Simulation summary

According to LAK on r2SCAN geometries, an O atom (bonded to 1 In and 3 Zn; 2.97 Å from the defect) at an O vacancy (charge +2; the missing O was bonded to 1 In and 3 Zn; nearest metals In at 2.3 Å, Zn at 2.4 Å, Zn at 2.5 Å, Zn at 2.7 Å and Zn at 3.3 Å) in amorphous In-Zn-O with In:Zn = 1:2 (remark: such values missed their lab check; a learned potential made the glass; the sign means little, as η is near 1) has a ¹⁷O quadrupolar coupling constant C_Q of 1.31 MHz.

According to LAK on r2SCAN geometries, an O atom (bonded to 2 In and 2 Zn; 3.28 Å from the defect) at an O vacancy holding one H (charge -1; as H on metal; the missing O was bonded to 2 In and 2 Zn; nearest metals Zn at 2.0 Å, In at 2.1 Å, In at 2.3 Å, Zn at 2.4 Å and Ga at 2.7 Å) in amorphous In-Ga-Zn oxide (In:Ga:Zn = 2:1:2) (remark: such values missed their lab check; a learned potential made the glass; it may ionize in a larger cell; metals trap two of the electrons, and in HSE06 such forms are almost never as stable as charge +1; the sign means little, as η is near 1) has a ¹⁷O quadrupolar coupling constant C_Q of -1.03 MHz.

According to HSE06 on r2SCAN geometries, an O atom (bonded to 3 In and 1 Ga; 3.09 Å from the defect) at interstitial H (charge -1; as a hydroxyl; nearest metals In at 2.5 Å, In at 2.5 Å, In at 2.8 Å, Zn at 2.8 Å and In at 3.0 Å) in amorphous InGaZnO4 (cooled at 270 K/ps) (remark: such values missed their lab check; a learned potential made the glass; metals trap two of the electrons, and in HSE06 such forms are almost never as stable as charge +1) has a ¹⁷O quadrupolar coupling constant C_Q of -3.21 MHz.

According to r2SCAN with semicore states, an O atom (bonded to 3 In and 1 Ga at 1.87 to 2.36 Å) in a-In–Ga–Zn–O with cation ratio In:Ga:Zn = 3:1:1 (defect-free, melt-quenched sample 3) (remark: such values missed their lab check; a learned potential made the glass) has a ¹⁷O quadrupolar coupling constant C_Q of 3.66 MHz.

According to LAK on r2SCAN geometries, an O atom (bonded to 3 In and 1 Ga; 2.87 Å from the defect) at interstitial H (charge -1; as a hydroxyl; nearest metals Ga at 2.4 Å, Ga at 2.5 Å, Ga at 2.5 Å, Ga at 2.8 Å and In at 2.9 Å) in amorphous In-Ga-O with In:Ga = 1:1 (remark: such values missed their lab check; a learned potential made the glass; it may ionize in a larger cell; metals trap two of the electrons, and in HSE06 such forms are almost never as stable as charge +1; includes a lasting rearrangement of the glass) has a ¹⁷O quadrupolar coupling constant C_Q of -2.70 MHz.

According to LAK on r2SCAN geometries, an O atom (bonded to 2 In and 2 Zn at 1.93 to 2.28 Å) in amorphous In-Ga-Zn oxide (In:Ga:Zn = 1:3:2) (defect-free, quenched sample 1) (remark: such values missed their lab check; a learned potential made the glass) has a ¹⁷O quadrupolar coupling constant C_Q of 2.59 MHz.

At the r2SCAN level, an O atom (bonded to 2 In and 2 Ga; 3.30 Å from the defect) at an O vacancy holding one H (charge +1; as H on metal; the missing O was bonded to 2 In and 1 Ga; nearest metals Ga at 1.9 Å, In at 2.2 Å, In at 2.4 Å, Ga at 3.0 Å and Ga at 3.4 Å) in amorphous In-Ga oxide (In:Ga = 1:2) (remark: such values missed their lab check; a learned potential made the glass) shows a ¹⁷O quadrupolar coupling constant C_Q of 2.34 MHz and an electric-field-gradient (EFG) asymmetry η of 0.76.

At the r2SCAN level, an O atom (bonded to 1 Ga and 3 Zn; 2.59 Å from the defect) at interstitial H (charge +1; as a hydroxyl; nearest metals Zn at 2.3 Å, Zn at 2.4 Å, Zn at 2.4 Å, Zn at 2.6 Å and Zn at 2.7 Å) in a-In–Ga–Zn–O with cation ratio In:Ga:Zn = 1:1:4 (remark: such values missed their lab check; a learned potential made the glass; includes a lasting rearrangement of the glass) shows a ¹⁷O quadrupolar coupling constant C_Q of 2.38 MHz and an electric-field-gradient (EFG) asymmetry η of 0.50.

According to LAK on r2SCAN geometries, an O atom (bonded to 4 In; 2.63 Å from the defect) at interstitial H (charge -1; as H on metal; nearest metals In at 1.8 Å, In at 2.3 Å, In at 2.4 Å, Zn at 2.7 Å and In at 3.4 Å) in a-In–Ga–Zn–O with cation ratio In:Ga:Zn = 5:1:3 (remark: such values missed their lab check; a learned potential made the glass; usually not the lowest form at this charge; includes a lasting rearrangement of the glass) has a ¹⁷O quadrupolar coupling constant C_Q of -1.18 MHz.

According to r2SCAN with semicore states, an O atom (bonded to 2 In, 1 Ga and 1 Zn at 1.84 to 2.41 Å) in amorphous In-Ga-Zn oxide (In:Ga:Zn = 3:1:2) (defect-free, quenched sample 4) (remark: such values missed their lab check; a learned potential made the glass) has a ¹⁷O quadrupolar coupling constant C_Q of 2.07 MHz.

According to LAK on r2SCAN geometries, an O atom (bonded to 1 In, 2 Ga and 1 Zn at 1.93 to 2.16 Å) in a-In–Ga–Zn–O with cation ratio In:Ga:Zn = 2:2:1 (defect-free, melt-quenched sample 3) (remark: such values missed their lab check; a learned potential made the glass) has a ¹⁷O quadrupolar coupling constant C_Q of 3.49 MHz.

At the r2SCAN level, an O atom (bonded to 2 In and 1 Ga at 2.04 to 2.16 Å) in amorphous In-Ga-O with In:Ga = 2:1 (defect-free, melt-quenched sample 1) (remark: such values missed their lab check; a learned potential made the glass) shows a ¹⁷O quadrupolar coupling constant C_Q of 3.86 MHz and an electric-field-gradient (EFG) asymmetry η of 0.86.